crystal & space group & system & experiment & functional & remark & result \\
\hline
Sn$_{2}$Zn$_{2}$Sb$_{3}$P & C2 & - & - & Boltzmann equation in r2SCAN+rVV10 & - & off-diagonal fraction κ$_{OD}$/κ$_{L}$ at room temperature (BTE, r2SCAN) 1.00 %; r2SCAN Boltzmann-transport lattice thermal conductivity anisotropy (highest/lowest direction) at room temperature 1.08; lowest principal lattice thermal conductivity at room temperature from the phonon Boltzmann equation with r2SCAN force constants 10.17 W m-1 K-1; mean relative phonon linewidth at room temperature (BTE, r2SCAN) 0.80 %; average lattice thermal conductivity at room temperature from the Boltzmann transport equation with r2SCAN 10.54 W m-1 K-1 \\
Zr$_{2}$InS$_{4}$ & P2/m & - & - & r2SCAN+rVV10 & - & mass density 4.01 g cm⁻³; ΔE vs. competing phases 43 meV per atom; cohesive energy per atom 5.35 eV per atom; Fermi-level density of states 0.35 per eV per atom \\
KSn2 & P-3m1 & - & - & r2SCAN, harmonic & - & softest optical mode frequency at the Γ point (r2SCAN, negative for an unstable mode) 90 cm⁻¹; frequency of the top phonon branch at Γ at the r2SCAN level, ignoring LO-TO splitting 171 cm⁻¹; lowest wavenumber of the cell-doubling phonons calculated with r2SCAN (negative if imaginary) -17 cm⁻¹; r²SCAN minimum phonon frequency (negative if imaginary, otherwise set to 0) -17 cm⁻¹; highest lattice vibrational frequency from the r2SCAN meta-GGA 174 cm⁻¹ \\
In3SbSe2 & I4/mmm & - & - & r2SCAN+rVV10 & - & shear elastic modulus 29 GPa; Young modulus 75 GPa \\
NbB$_{3}$ & C2/c & - & - & DFT (r2SCAN) & - & magnetization M 0.00 μ_B/atom \\
AgSc$_{3}$O & I4/mcm & - & - & DFT (r2SCAN) & - & formation energy -1.48 eV per atom \\
Nb$_{6}$Mn$_{3}$O$_{11}$ & P-3m1 & - & - & derived from Berry phases for the Born charges (r2SCAN+U) & - & maximum principal value of the niobium Born effective charge tensor 4.00 e \\
MgSc$_{2}$N & P6$_{3}$/mmc & (10-12)-oriented surface & - & DFT (r2SCAN) & - & work function φ 3.38 eV \\
SnPdLa & P-62m & - & - & DFT (r2SCAN) & - & mass density 8.37 g cm⁻³; ΔE vs. competing phases -47 meV per atom; cohesive energy per atom 4.73 eV per atom; Fermi-level density of states 0.25 per eV per atom \\
SrSbSe$_{2}$F & P4/nmm & - & - & rev-vdW-DF2 & - & V/N 24.2 Å³ per atom \\
stillwellite-type NdSiBO$_{5}$ & P3$_{1}$ & - & - & DFT (r2SCAN) & - & formation energy -3.22 eV per atom \\
barium tetrafluoroborate & C2/m & no spin & - & DFT (r2SCAN) & - & mass density 3.72 g cm⁻³; cohesive energy per atom 5.41 eV per atom \\
Sn$_{2}$AgSe$_{3}$ & P-3m1 & - & - & r2SCAN+rVV10 & - & mass density 6.70 g cm⁻³; ΔE vs. competing phases 35 meV per atom; cohesive energy per atom 3.40 eV per atom; Fermi-level density of states 0.48 per eV per atom \\
γ-molybdenum monocarbide & P-6m2 & - & density = 8.774 g/cm³ (WC type, 298 K, theoretical, from lattice constants) & DFT (r2SCAN) & - & mass density 8.67 g cm⁻³; ΔE vs. competing phases -59 meV per atom; cohesive energy per atom 6.78 eV per atom; Fermi-level density of states 0.19 per eV per atom \\
Ca4Bi2O9 & P-3c1 & - & - & G0W0 with spin-orbit coupling & - & calculated bandgap 3.62 eV \\
GaAuCa & Pnma & - & - & r2SCAN+rVV10 & - & magnetization M 0.00 μ_B/atom \\
FeZnLa$_{2}$O$_{6}$ & R-3 & - & - & DFT (r2SCAN) & - & V/N 11.7 Å³ per atom \\
niobium hemicarbide & P-3m1 & - & density = 7.86 g/cm³ (Mo2C type, pycnometer); Nb2C (hexagonal, P63/mmc): cohesive energy = 8.1 eV per atom (atomization energy from thermochemical data at 298 K) & DFT (r2SCAN) & - & mass density 7.75 g cm⁻³; ΔE vs. competing phases 11 meV per atom; cohesive energy per atom 7.41 eV per atom; Fermi-level density of states 0.27 per eV per atom \\
Mn$_{4}$Sc$_{3}$LuSi$_{4}$ & Pm & - & - & r2SCAN+rVV10 & - & magnetization M 0.00 μ_B/atom \\
Bi$_{2}$Sb$_{2}$S$_{3}$ & R-3m & - & - & HSE06+D3 & without spin-orbit coupling & calculated bandgap 0.00 eV \\
CaSnI4 & C2/m & (40-1) surface & - & DFT (r2SCAN) & - & surface energy 0.10 J m-2 \\
MoTl$_{2}$F$_{5}$ & C2/c & - & - & r2SCAN+U & - & mass density 6.88 g cm⁻³; ΔE vs. competing phases -43 meV per atom \\
CdCuCsS$_{2}$ & I-4m2 & - & - & hybrid DFT (HSE06) & - & calculated minimum direct band gap 2.28 eV; mass density 4.89 g cm⁻³; ΔE vs. competing phases 58 meV per atom \\
Sn$_{2}$Bi$_{2}$Te$_{5}$ & P-3m1 & - & - & r2SCAN+rVV10 & - & mass density 7.11 g cm⁻³; ΔE vs. competing phases 3 meV per atom; cohesive energy per atom 3.00 eV per atom \\
MgCdSe2 & Pmn21 & (100) surface & - & r2SCAN+rVV10 & - & surface energy 0.55 J m-2 \\
IrSbSe$_{4}$ & C2/m & - & - & r2SCAN+rVV10 & - & formation energy -0.36 eV per atom \\
HgHo$_{6}$S$_{4}$ & Cmcm & - & - & Meep, on r2SCAN & - & extinction ratio of the wire-grid polariser at a wavelength of 365 nm 13.1 dB; wire grid polarizer transmission (365 nm) 62 % \\
germanous oxide & P2$_{1}$2$_{1}$2$_{1}$ & - & - & DFT (r2SCAN) & - & largest principal value of the r2SCAN BTE lattice thermal conductivity tensor at room temperature 2.73 W m-1 K-1 \\
InAuZr & F-43m & - & - & TASK & - & calculated difference between the minimum direct gap and the fundamental gap with the TASK functional 0.29 eV \\
pyrite-type zinc diselenide & - & - & - & DFT (r2SCAN) & - & ion-clamped dielectric constant (r²SCAN) 10.20 \\
Mg2Cd3Se5 & Cmc21 & - & - & G0W0@r2SCAN & - & offset of the lowest direct bandgap above the fundamental bandgap in one-shot GW before excitonic corrections 0.00 eV \\
Ta$_{2}$Cr$_{2}$O$_{11}$ & R-3m & - & - & r2SCAN+U & - & magnetization M 0.00 μ_B/atom \\